Computed values

Task: estimate the DFT (r2SCAN) result for CaHo2S4 [#62].
Answer: electron effective mass along b 0.27 m0, electron effective mass along [100] 0.58 m0 and effective mass of electrons along the crystallographic c axis 1.2 m0

Task: estimate the r²SCAN+U result for Li2MnSn3O8 [#166].
Answer: electron effective mass in the ab plane 0.36 m0 and effective mass of electrons along the crystallographic c axis 0.43 m0

Task: estimate the r²SCAN+rVV10 result for SnGe3Br8 [R-3m].
Answer: electron effective mass in the ab plane 0.31 m0 and effective mass of electrons along the crystallographic c axis 1.9 m0

Q: What does DFT (r2SCAN) give for chalcopyrite ZnSnN2 [I-42d]?
A: The electron effective mass in the ab plane is 0.064 m0 and the effective mass of electrons along the crystallographic c axis is 0.067 m0.

Task: estimate the DFT (r2SCAN) result for Zn5Se4S [#156].
Answer: electron effective mass in the ab plane 0.16 m0 and effective mass of electrons along the crystallographic c axis 0.15 m0

Q: What does DFT (r2SCAN) give for Tl2U2O7 [C2/m]?
A: The electron effective mass along [100] is 2.4 m0 and the electron effective mass along b is 2.9 m0.

Task: estimate the r²SCAN+rVV10 result for C18H30N8NiO10 [#2].
Answer: electron effective mass at 4° from the a axis 1.5 m0 and electron effective mass m_e* at 17° to [011] 27 m0

Q: What does DFT (r2SCAN) give for Rb2U3O8(TeO3)2 [#2]?
A: The electron effective mass at 2° from the a axis is 15 m0.